DFT results

1. rearranged form of fluorinated wurtzite ZnO(10-10), with F, after adsorbing 4.5 HF per nm², reaction HF(g) → HF(surface, split or whole), 1.34 nm² cell: RPBE//r2SCAN+rVV10 (remark: not checked against measurements; a rebuilt layer, which a real surface needn't reach) average reaction energy from zero to this coverage -0.18 eV, mean energy change of the reaction on going from 3.0 nm⁻² to this coverage -0.68 eV